Q: What does r²SCAN+rVV10 give for amorphous N52Si48 (ρ = 2.686 g/cm³) (remark: a learned potential made the glass)?
A: The Young's modulus is 209 GPa, the mean bond length is 1.822 Å, the formation energy is -0.891 eV/atom and the pressure is -6.9 GPa.

Task: estimate the r²SCAN+rVV10 result for amorphous C56Si38N6 (ρ = 2.334 g/cm³) (remark: a learned potential made the glass).
Answer: Young's modulus 187 GPa, mean bond length 1.819 Å, formation energy 0.345 eV/atom and pressure -4.3 GPa